Within optB88-vdW on rev-vdW-DF2 geometries, an ordered monolayer of the alcohol C4H10O (R-OH → RO* + H*, R = butyl, H* on a surface anion) on bare tetragonal SrTiO3(001), SrO-ended (3.3 molecules per nm², 1 per cell) (remark: not checked against measurements) is found to have a per-molecule reaction energy ΔEr (from the uncoated surface and gaseous reactant, ΔEr < 0 favorable) of -1.81 eV.

Within BEEF-vdW on rev-vdW-DF2 geometries, an ordered monolayer of the sulfonic acid C6H6O3S (R-SO3H → RSO3* + ½ H2, R = phenyl) on pristine (0001) facet of Ru (3.97 molecules per nm², 2 per cell) (remark: not checked against measurements) is found to have a per-molecule reaction energy ΔEr (from the uncoated surface and gaseous reactant, ΔEr < 0 favorable) of -1.69 eV and a bare-substrate work function of 5.24 eV.